## PdSr6N [C2/m]
r2SCAN+rVV10 results
Fermi-level density of states: 0.57 per eV per atom
bare linear specific-heat coefficient γb: 10.80 mJ/(mol K²)

## Pt2Pd2Rh [C2/m]
DFT (r2SCAN) results
principal EFG component Vzz at the Rh site: -0.40 ×10²¹ V/m²

## RuFeO4 [I41md]
r2SCAN+U results
Fe root mean square displacement (1D RMSD) at 0 K: 0.040 angstrom
Ru root mean square displacement (1D RMSD) at 0 K: 0.030 angstrom
O root mean square displacement (1D RMSD) at 0 K: 0.053 angstrom

## V6AuSn [Amm2]
DFT (r2SCAN) results
principal EFG component Vzz at the Au site: -1.55 ×10²¹ V/m²
asymmetry parameter of the electric field gradient at Au: 0.05
magnitude of CQ(Au): 20.5 MHz
highest pure quadrupole resonance frequency of gold: 10.3 MHz

## digallium tritelluride [Imm2]
r2SCAN+rVV10 results
rms displacement of Ga along the a axis at 298 K: 0.124 angstrom
r.m.s. amplitude of vibration of gallium parallel to the b axis at 298 K: 0.117 angstrom
u_rms,∥c(Ga, 298 K): 0.125 angstrom
rms displacement of Te along the a axis at 298 K: 0.133 angstrom
r.m.s. amplitude of vibration of tellurium parallel to the b axis at 298 K: 0.115 angstrom
u_rms,∥c(Te, 298 K): 0.117 angstrom

## Sn2NpNa3Se6 [C2/m]
r2SCAN+rVV10 results
energy above hull (E_hull): 22 meV per atom

## MoIrSe4 [P1]
r2SCAN+rVV10 results
elastic stiffness C45: 0.9 GPa
elastic stiffness C46: -0.3 GPa
elastic stiffness C56: 14.4 GPa

## TcMnMg2N4 [P2]
DFT (r2SCAN) results
calculated direct band gap: 0.86 eV